First-principles data

* Si(100)-(2×1):H with one H bonded to each Si of every dimer, band of the bend of CH bonded to two C (the 5th highest in wavenumber of 7 such; 2 modes per cell) at the reacting site after the step Si-H* + CoCp2 → Si-C5H5* + CoH(C5H5), computational cell 1.2 nm² in area: r2SCAN+rVV10 (remark: the product may have lower forms) ν̃_harm of the band's lowest-wavenumber component 922 cm-1, upper end of the band's harmonic frequency range 943 cm-1
* (101) surface of α-cristobalite SiO2 with 4.9 Q³ silanols/nm², band of the Hf-O stretch of OH bonded to Hf (mixed with the Ti-O stretch of O bonded to C, Hf and Ti; Hf-O stretch of O bonded to Hf and Ti; 2 modes per cell) at the reacting site after the step Hf-O-H* + Ti(OMe)4 → Hf-O-Ti(OMe)3* + MeOH (earlier: HfCl4 binds at O-H and loses Cl as HCl, then H2O replaces the grafted group's Cl with OH, releasing HCl (three times)), computational cell 1.6 nm² in area: r2SCAN+rVV10 (remark: such values missed their lab check in r2SCAN+rVV10; the product may have lower forms; less sure, as it couples to atoms that were held) ν̃_harm of the band's lowest-wavenumber component 524 cm-1, upper end of the band's harmonic frequency range 545 cm-1
* (10-10)-oriented β-Si3N4 with 4.5 NH2 and 4.5 NH surface species per nm², band of the C-H stretch of CH3 bonded to N (the lower in wavenumber of 2 such; 3 modes per cell) at the reacting site after the step N-H* + Hf(NMe2)4 → N-Hf(NMe2)3* + HNMe2, computational cell 1.3 nm² in area: r2SCAN+rVV10 (remark: such values missed their lab check in r2SCAN+rVV10; the product may have lower forms) ν̃_harm of the band's lowest-wavenumber component 2872 cm-1, upper end of the band's harmonic frequency range 2920 cm-1
* clean Mo(110), band of the antisymmetric C-H stretch of CH3 bonded to Si (2 modes per cell) at the reacting site after the step SiMe3(NMe2) → SiMe3* + NMe2*, computational cell 1.1 nm² in area: r2SCAN+rVV10 (remark: such values missed their lab check in r2SCAN+rVV10; the product may have lower forms) ν̃_harm of the band's lowest-wavenumber component 3079 cm-1, upper end of the band's harmonic frequency range 3105 cm-1